At the DFT-PBE level, the V_Cl⁰ defect in Cl6 Co1 Cs2 Ni1 (P-3m1, no. 164) (relative to the pure elements, supercell of 30 atoms) shows a formation energy of 1.76 eV.